crystal  symmetry  case  functional  result
CuNiLaCa  Amm2, No. 38  (010) face, 5.9 Å thin film  DFT-r2SCAN  density of states N(E) averaged over approximately E_F ± 0.2 eV 0.822 states/eV per atom
SnHf8  I4/mmm, No. 139  (100) face, 14.2 Å thin film  DFT-r2SCAN  density of states N(E) averaged over approximately E_F ± 0.2 eV 0.999 states/eV per atom
MgB2  -  (10-11)-cut slab, ~11 Å thick, outermost Mg replaced by Au  DFT-r2SCAN  density of states N(E) averaged over approximately E_F ± 0.2 eV 0.148 states/eV per atom
Sc6Te3SeS2  C2/m  (010) surface, 11.6 Å film  DFT-HSE06  density of states N(E) averaged over approximately E_F ± 0.2 eV 0.354 states/eV per atom
Rh2TaMg  P4/mmm, No. 123  (110) face, 10.7 Å thin film  PBEsol+SOC  density of states N(E) averaged over approximately E_F ± 0.2 eV 0.669 states/eV per atom
V5TaC4  -  (100)-cut slab, thickness ≈ 12 Å, indices referred to the ordered cell  MS0  density of states N(E) averaged over approximately E_F ± 0.2 eV 0.733 states/eV per atom
Ni3Pd3Co  Imm2, No. 44  (010) face, 8.9 Å thin film  DFT-r2SCAN  density of states N(E) averaged over approximately E_F ± 0.2 eV 0.968 states/eV per atom; spin polarization P close to the Fermi level -69.54 %; largest local magnetic moment (spin contribution) 2.164 μ_B
In2Rh  P-62m, No. 189  (10-10) face, 12.8 Å thin film  DFT-PBEsol  density of states N(E) averaged over approximately E_F ± 0.2 eV 0.486 states/eV per atom